Calculations on interstitial H (charge -1; 1.4 Å into the amorphous SiO2 from the interface; nearest its centre are H at 0.0 Å, Al at 1.6 Å and O at 2.3 Å) in a stack of a-Al$_2$O$_3$/a-SiO$_2$ stack with PBEsol on HSE06 geometries (remark: atoms' shifts narrowly missed their lab check; one small model of the interface) yield a defect-induced initial-state Al 2p core-level shift for one atom 2.8 Å from the defect center of -0.33 eV, a defect-induced initial-state O 1s core-level shift for one atom 3.1 Å from the defect center of -0.57 eV, a defect-induced initial-state Al 2p core-level shift for one atom 3.2 Å from the defect center of -0.45 eV, a defect-induced initial-state Si 2p core-level shift for one atom 3.2 Å from the defect center of -0.41 eV, a defect-induced initial-state O 1s core-level shift for one atom 3.3 Å from the defect center of -0.34 eV and a defect-induced initial-state Si 2p core-level shift for one atom 3.3 Å from the defect center of -0.36 eV.